Simulation summary

α-cristobalite SiO2(101) with 4.9 Si-CH3 per nm², recoil ejection of CH3 from the surface, kick along the outward normal to the group CH3 as a whole, which has 1 C-Si bond to the surface and whose C lies 0.70 Å below the highest atom, 1.63 nm² cell at 0 K, one trajectory after a recoil of 4.817 eV | r2SCAN molecular dynamics | net spin moment inside the atomic spheres of the CH3 at 6.97 fs 0.00 Bohr magnetons | net spin moment inside the atomic spheres of the CH3 at 16.66 fs 0.00 Bohr magnetons | net spin moment inside the atomic spheres of the CH3 at 28.66 fs 0.32 Bohr magnetons | net spin moment inside the atomic spheres of the CH3 at 48.16 fs 0.41 Bohr magnetons